First-principles data

compound  space group  system  theory  remark  net spin moment of the cell [μB]  largest spin moment on one atom [μB]
ZrSiC2  P63mc  Va_C^0 (4-fold site), supercell size: 32 atoms  PBE  doubtful: the moment doesn't fit the electron count, so bands are partly filled on this k-mesh  0.562  0.077
beta-Sc3LaB4O12  R32  Ge_B (site 1 of 2), dopant: Ge, 12.5%  PBEsol  -  1  0.092
δ-GaSe  P63mc  Fe substituting for Ga (site 1 of 4), 4.17% Fe  LDA+U  doubtful: the moment doesn't fit the electron count, so bands are partly filled on this k-mesh  4.872  3.639
MnHgO3  Pm-3m  Hg_Mn^0, supercell size: 40 atoms  PBE  -  19.77  2.672
Mg7Ge7C2N12  R-3  well-separated dopants  r2SCAN  -  2  0.236
ordered MoS1.5Se0.5  P-3m1  Bi_Se, sublattice concentration 1/6  PBE+D3(BJ)  doubtful  0.263  0.037
NaLiTa2O4  P-3m1  neutral Na-on-Ta antisite, under -0.8% of biaxial strain in the (0001) plane, 32-atom cell  PBE  doubtful  0.294  0.029
ordered Mg0.5Zn0.5WO4  P2  N_O (site 4 of 4), sublattice concentration 1/16  PBE  -  1  0.482
Li2BaGeS4  I-42m  Va_Ba^0, supercell size: 32 atoms  PBE  -  1.915  0.116
W2Se3Te  P-3m1  I substituting for Se (site 1 of 3), 1 in 18  HSE06  doubtful  0.499  0.092
cubic ZnSe  -  Va_Zn^0, supercell size: 32 atoms  RPBE  doubtful: the moment doesn't fit the electron count, so bands are partly filled on this k-mesh  0.692  0.098
ordered Si0.5Ge2.5N4  Pm  Va_N^0 (site 2 of 8), supercell size: 28 atoms  PBE+D3(BJ)  -  0.996  0.254
AlF3  Pm-3m  neutral F interstitial, 32-atom cell  BLYP+D3(BJ)  -  1  0.811
AgLi2Sb  Cmcm  Te_Sb, sublattice concentration 1/8  WC  doubtful  0.215  0.018
ordered Zr0.5Ti0.5O2  I-4m2  Nb_Ti, sublattice concentration 1/5  BLYP  doubtful  0.109  0.025
KInBr2  P-3m1  neutral Br interstitial, 36-atom cell  PBE  -  1  0.080
ordered CdS0.6Se0.4  R3m  In_Cd (site 1 of 5), dopant: In, 6.67%  revPBE+D3(BJ)  doubtful: the moment doesn't fit the electron count, so bands are partly filled on this k-mesh  0.778  0.222
ordered In0.5Ga0.5Se  P-6m2  Cd_Ga, sublattice concentration 1/8  PBE+rVV10L  doubtful: the moment doesn't fit the electron count, so bands are partly filled on this k-mesh  0.518  0.032
Ti3SrBa2O9  Pm  Va_Ba^0 (site 1 of 2), supercell size: 30 atoms  r2SCAN+D3(BJ)-ATM  -  1.985  0.238
layered hexagonal AlN  P63/mmc  neutral N vacancy, 48-atom cell  PBE  -  1  0.029
ZnNa2GeO4  C2/m  Cu_Zn, sublattice concentration 1/4  PBE  -  1  0.578
LaScSi2O7  C2  N substituting for O (site 3 of 4), 7.14% N  mBJ  -  1  0.592
ordered Ge0.125Si0.875  P-43m  Va_Ge^0, supercell size: 32 atoms  PBEsol  doubtful: the moment doesn't fit the electron count, so bands are partly filled on this k-mesh  0.666  0.037
marcasite FeS2  Pnnm  neutral Fe-on-S antisite, under +2% of biaxial strain in the (001) plane, 24-atom cell  LAK  -  4  3.022